{"formula": "LaPd5Al2", "sg": "No. 139", "xc": "r²SCAN", "energy of formation [eV per atom]": -0.9}
{"formula": "Ca(ClO4)2·4H2O", "sg": "No. 2", "xc": "r2SCAN+rVV10", "volume [Å³ per atom]": 10}
{"formula": "Ce3Ru2Au2Si4", "sg": "No. 71", "xc": "r²SCAN", "states at the Fermi level [per eV per atom]": 0.57}
{"formula": "Ca2Ni3PdSb4", "sg": "No. 115", "xc": "r²SCAN", "permittivity at 633 nm (ε1)": -3.7, "permittivity at 633 nm (ε2)": 9.0}
{"formula": "SrRh2GeAs", "sg": "No. 107", "xc": "r²SCAN", "elastic constant (C11) [GPa]": 171, "elastic constant (C12) [GPa]": 60.1, "elastic constant (C13) [GPa]": 60.8, "elastic constant (C33) [GPa]": 68.6, "elastic constant (C44) [GPa]": 54.8, "elastic constant (C66) [GPa]": 69.4}
{"formula": "Mg2RhHg2", "sg": "No. 139", "xc": "r²SCAN", "mean Bader charge (Mg) [e]": 1.58, "mean Bader charge (Rh) [e]": -2.10, "mean Bader charge (Hg) [e]": -0.52}
{"formula": "RbLiCu2(SO4)2(OH)·H2O", "sg": "No. 8", "xc": "r2SCAN+U", "nearest neighbours (H–O) [Å]": 0.96, "nearest neighbours (S–O) [Å]": 1.47, "nearest neighbours (Li–O) [Å]": 1.87, "nearest neighbours (Cu–O) [Å]": 1.93, "nearest neighbours (Rb–O) [Å]": 2.80}
{"formula": "KRhF4", "sg": "No. 14", "xc": "r²SCAN", "calculated least direct gap [eV]": 1.38}